RPBE//r2SCAN+rVV10 gives the removal of one surface atom as GeI4(g) on initially bare Ge(100), with buckled dimers (p(2×2)), after adsorbing 7.8 I per nm² (1.28 nm² cell) (remark: not checked against measurements; a rebuilt layer, which a real surface needn't reach; an upper bound) an E_removal (easiest site found, any ligands from the surface) of -0.03 eV.